Calculated properties

Crystal	System	Method	Remark	Result
low-density a-InGaZnO$_{4}$ (ρ = 5.24 g/cm³)	O atom (bonded to 2 In and 1 Zn; 3.50 Å from the defect) at interstitial H (charge +1; as a hydroxyl; nearest metals Zn at 2.4 Å, Zn at 2.4 Å, Zn at 2.7 Å, In at 2.8 Å and Ga at 2.9 Å)	r²SCAN	such values missed their lab check; a learned potential made the glass; includes a lasting rearrangement of the glass	nuclear quadrupole coupling constant C_Q of ¹⁷O 6.27 MHz; EFG asymmetry parameter η 0.54
MgO	nitrogen-sodium pair (N$_{\mathrm{O}}$–Na$_{\mathrm{Mg}}$), charge +1, spin 1/2, about Cs symmetry, nucleus: O with 6 Mg at 2.09 to 2.15 Å, 2.71 Å from the atom with the most spin, mean of 2 alike	DD-PBE0 on HSE06 geometries	this charge is never the stable one; the sign means little, as η is near 1	eQV_zz/h at the ¹⁷O nucleus -0.81 MHz